DFT results

Task: estimate the r2SCAN meta-GGA result for hexagonal Ta4GaC3 in P6_3/mmc, No. 194.
Answer: formation energy -0.66 eV/atom

Q: What does DFT-LDA give for orthorhombic HfCoAl2 in Cmcm, No. 63?
A: The formation energy is -0.58 eV/atom.

Task: estimate the r²SCAN+rVV10 result for orthorhombic K2ZrO3 in Pnma, No. 62.
Answer: formation energy -2.73 eV/atom

Task: estimate the r²SCAN+rVV10 result for CsNiAs in P4/nmm.
Answer: formation energy -0.42 eV/atom

Task: estimate the r2SCAN meta-GGA result for triclinic Mg8Al8SbO8N7 in P1, No. 1.
Answer: formation energy -2.01 eV/atom

Q: What does r²SCAN+rVV10 give for 15R-ZnS in R3m?
A: The formation energy is -0.97 eV/atom.
When ZnS (phase not stated) is measured, the formation enthalpy is -205.98 kJ/mol (298.15 K).

Q: What does r2SCAN meta-GGA give for monoclinic LaGaTe2 in P2_1/m, No. 11?
A: The formation energy is -1.25 eV/atom.

Q: What does r²SCAN+rVV10 give for stannite Cu2MgSnSe4?
A: The formation energy is -0.60 eV/atom.

Task: estimate the r2SCAN meta-GGA result for hexagonal Zr5AlSn3 in P6_3/mcm, No. 193.
Answer: formation energy -0.66 eV/atom

Q: What does r²SCAN+U give for Magnéli phase Ti7O13?
A: The formation energy is -3.27 eV/atom.
When Ti7O13 (P-1) is measured, the formation enthalpy is -6178 kJ/mol (298 K).

Q: What does r2SCAN meta-GGA give for rhombohedral BaZr4S8 in R-3m, No. 166?
A: The formation energy is -1.96 eV/atom.

Q: What does r²SCAN+rVV10 give for half-Heusler TiNiSn?
A: The formation energy is -0.60 eV/atom.

Task: estimate the r2SCAN meta-GGA result for LaSnO in P4/nmm.
Answer: formation energy -2.32 eV/atom

Task: estimate the r2SCAN meta-GGA result for rhombohedral Li3Ni2In3 in R3m, No. 160.
Answer: formation energy -0.26 eV/atom

Q: What does r2SCAN meta-GGA give for Zn4TeSe3 in I-42m?
A: The formation energy is -0.77 eV/atom.

Task: estimate the r2SCAN meta-GGA result for orthorhombic Cs2MgTe2 in Ibam, No. 72.
Answer: formation energy -1.29 eV/atom